First-principles data

[ωB97M-V//r²SCAN+rVV10] Zr(NEtMe)4 adsorbed on amorphous SiO2 with 4.1 Si-CH3 per nm², adsorbed without dissociation, 0.69/nm² (remark: not checked against measurements; one small patch, and a learned potential made the glass): adsorption energy (negative if bound) = -1.00 eV
[DFT-PBEsol] wurtzite Al0.75Sc0.25N doped with Zr (12.5% of cation sites), charge-compensated by cation vacancies (4.17% of cation sites), fully relaxed Al28Sc12Zr6N48 supercell, one special quasi-random structure (remark: the same calculation in r2SCAN+rVV10 missed its lab check): optical permittivity perpendicular to c = 5.79, optical permittivity along c = 6.15
[RPBE//r²SCAN+rVV10] OH-terminated a-InGaZnO4 with 1.7 HF/nm² adsorbed (rearranged structure), removal of one surface atom as ZnF2(g), periodic surface cell, 1.16 nm² in area (remark: not checked against measurements; a rebuilt layer, which a real surface needn't reach; an upper bound; one patch of a glass that a learned potential made): removal energy (at the easiest site found, with any ligands taken from the surface) = 2.97 eV
[harmonic transition-state theory on optB88-vdW//rev-vdW-DF2] the reaction AlClI* → AlCl* + I* on Al-terminated θ-CuAl2(001) (remark: the same calculation in rev-vdW-DF2 missed its lab check on barriers; the saddle has no imaginary mode on a rigid slab): log10 of the forward rate constant in s⁻¹ (200 °C) = 9.0, log10 of the forward rate constant in s⁻¹ (300 °C) = 9.6, log10 of the forward rate constant in s⁻¹ (400 °C) = 10.0, log10 of the backward rate constant in s⁻¹ (300 °C, per site at unit coverages) = 12.1